DFT results

Compound & Case & Theory & Remark & Result \\
\hline
dissociation of adsorbed CH$_{2}$OH into CHOH* and H* on Si-terminated CoSi$_{2}$(111) & - & rev-vdW-DF2 & - & C-H separation at the saddle point for the dissociating bond 1.63 angstrom; transition-state imaginary-mode wavenumber with immobile slab atoms, sign dropped 722 cm⁻¹; net Bader charge on the adsorbate in the activated complex -0.71 e; zero-point energy contribution to the forward activation barrier -0.14 eV \\
the reaction acac* → CH3C(O)CHC(CH2)O* + H* on Mo(321) & acac: acetylacetonate & rev-vdW-DF2 & - & C-H separation at the saddle point for the dissociating bond 1.46 angstrom; transition-state imaginary-mode wavenumber with immobile slab atoms, sign dropped 933 cm⁻¹; net Bader charge on the adsorbate in the activated complex -1.61 e; zero-point energy contribution to the forward activation barrier -0.12 eV \\
reaction RhCp(CO)2* → Rh(cyclo[CCHCHCHCH])(CO)2* + H* on Rh(111) precovered with 5.7 CO per nm² & 1.57 nm² cell & rev-vdW-DF2 & the barrier may be too high, as the path starts above the reactants' lowest state & C-H separation at the saddle point for the dissociating bond 1.63 angstrom; transition-state imaginary-mode wavenumber with immobile slab atoms, sign dropped 686 cm⁻¹; net Bader charge on the adsorbate in the activated complex -0.15 e; zero-point energy contribution to the forward activation barrier -0.24 eV \\
the reaction Ru(dmpd)2* → Ru(CH3C(CH)CHC(CH2)CH3)(dmpd)* + H* on Ru(10-15) & dmpd: 2,4-dimethylpentadienyl & rev-vdW-DF2 & - & C-H separation at the saddle point for the dissociating bond 1.39 angstrom; transition-state imaginary-mode wavenumber with immobile slab atoms, sign dropped 576 cm⁻¹; net Bader charge on the adsorbate in the activated complex -1.00 e; zero-point energy contribution to the forward activation barrier -0.10 eV \\
surface reaction CH$_{3}$CH$_{2}$CH$_{2}$CH$_{3}$_ads → CH$_{3}$CH$_{2}$CH$_{2}$CH$_{2}$_ads + H_ads on single-crystal Ir(111) & - & rev-vdW-DF2 & - & C-H separation at the saddle point for the dissociating bond 1.53 angstrom; transition-state imaginary-mode wavenumber with immobile slab atoms, sign dropped 867 cm⁻¹; net Bader charge on the adsorbate in the activated complex 0.10 e; zero-point energy contribution to the forward activation barrier -0.12 eV \\
dissociation of adsorbed Nb(CH$_{3}$)$_{3}$Cl$_{2}$ into Nb(CH$_{2}$)(CH$_{3}$)$_{2}$Cl$_{2}$* and H* on Si-terminated NbSi$_{2}$(10$\bar{1}$2) & - & rev-vdW-DF2 & the barrier may be too low, as DFT didn't follow the whole path & C-H separation at the saddle point for the dissociating bond 1.76 angstrom; transition-state imaginary-mode wavenumber with immobile slab atoms, sign dropped 458 cm⁻¹; net Bader charge on the adsorbate in the activated complex -1.55 e; zero-point energy contribution to the forward activation barrier -0.14 eV \\
CH$_{3}$C(CH$_{2}$)NC(CH$_{3}$)NC(CH$_{2}$)CH$_{2}$* + O* → CH$_{3}$C(CH)NC(CH$_{3}$)NC(CH$_{2}$)CH$_{2}$* + OH* step on the (111) surface of Cu & - & rev-vdW-DF2 & - & C-H separation at the saddle point for the dissociating bond 1.37 angstrom; H-O bond length in the transition state (forming bond) 1.31 angstrom; transition-state imaginary-mode wavenumber with immobile slab atoms, sign dropped 1370 cm⁻¹; net Bader charge on the adsorbate in the activated complex -1.56 e; zero-point energy contribution to the forward activation barrier -0.13 eV \\
decomposition of adsorbed Ta(CH$_{3}$CH(CH$_{2}$)CH$_{3}$)F$_{4}$ to adsorbed Ta(CH$_{3}$C(CH$_{2}$)CH$_{3}$)F$_{4}$ and an adsorbed hydrogen atom on the aluminum-terminated (110) surface of Al$_{3}$Ta & - & rev-vdW-DF2 & the barrier may be too low, as DFT didn't follow the whole path & C-H separation at the saddle point for the dissociating bond 1.53 angstrom; transition-state imaginary-mode wavenumber with immobile slab atoms, sign dropped 520 cm⁻¹; net Bader charge on the adsorbate in the activated complex -1.85 e; zero-point energy contribution to the forward activation barrier -0.13 eV \\
reaction Co(acac)* → Co(CH3C(O)CHC(CH2)O)* + H* on Al/Co-terminated CoAl(110) & acac: acetylacetonate & rev-vdW-DF2 & the program warned about an electronic state & C-H separation at the saddle point for the dissociating bond 1.47 angstrom; transition-state imaginary-mode wavenumber with immobile slab atoms, sign dropped 952 cm⁻¹; net Bader charge on the adsorbate in the activated complex -0.78 e; zero-point energy contribution to the forward activation barrier -0.12 eV \\
CH$_{3}$CNCH$_{3}$(ads) → CH$_{3}$CNCH$_{2}$(ads) + H(ads) on NiSi(111) with mixed Ni/Si termination & - & rev-vdW-DF2 & the surface itself rearranges & C-H separation at the saddle point for the dissociating bond 1.75 angstrom; transition-state imaginary-mode wavenumber with immobile slab atoms, sign dropped 489 cm⁻¹; net Bader charge on the adsorbate in the activated complex -1.62 e; zero-point energy contribution to the forward activation barrier -0.18 eV \\
Ti(CH$_{3}$)Cl$_{3}$(ads) → Ti(CH$_{2}$)Cl$_{3}$(ads) + H(ads) on TiN(100) with mixed N/Ti termination & - & rev-vdW-DF2 & - & C-H separation at the saddle point for the dissociating bond 1.72 angstrom; transition-state imaginary-mode wavenumber with immobile slab atoms, sign dropped 937 cm⁻¹; net Bader charge on the adsorbate in the activated complex -0.79 e; zero-point energy contribution to the forward activation barrier -0.13 eV \\
CH$_{3}$O* → HCHO* + H* on the Si-terminated (10$\bar{1}$1) surface of hexagonal MoSi$_{2}$ & - & rev-vdW-DF2 & the surface itself rearranges & C-H separation at the saddle point for the dissociating bond 1.57 angstrom; transition-state imaginary-mode wavenumber with immobile slab atoms, sign dropped 776 cm⁻¹; net Bader charge on the adsorbate in the activated complex -1.22 e; zero-point energy contribution to the forward activation barrier -0.17 eV \\
the reaction CH3O* → HCHO* + H* on Si-terminated Mo3Si(110) & - & rev-vdW-DF2 & - & C-H separation at the saddle point for the dissociating bond 1.83 angstrom; transition-state imaginary-mode wavenumber with immobile slab atoms, sign dropped 591 cm⁻¹; net Bader charge on the adsorbate in the activated complex -1.24 e; zero-point energy contribution to the forward activation barrier -0.19 eV \\
surface reaction CH$_{3}$N(C)CH$_{2}$CNCH$_{2}$_ads → CH$_{3}$N(C)CH$_{2}$CNCH_ads + H_ads on single-crystal Ni(111) & - & rev-vdW-DF2 & - & C-H separation at the saddle point for the dissociating bond 1.65 angstrom; transition-state imaginary-mode wavenumber with immobile slab atoms, sign dropped 831 cm⁻¹; net Bader charge on the adsorbate in the activated complex -0.84 e; zero-point energy contribution to the forward activation barrier -0.16 eV \\
decomposition CH$_{3}$CH(CH$_{2}$)NCHCNC* → CH$_{3}$C(CH$_{2}$)NCHCNC* + H* over Ni-terminated δ-Ni$_{2}$Si(100), indexed with b < a < c & - & rev-vdW-DF2 & - & C-H separation at the saddle point for the dissociating bond 1.36 angstrom; transition-state imaginary-mode wavenumber with immobile slab atoms, sign dropped 263 cm⁻¹; net Bader charge on the adsorbate in the activated complex -0.94 e; zero-point energy contribution to the forward activation barrier -0.14 eV \\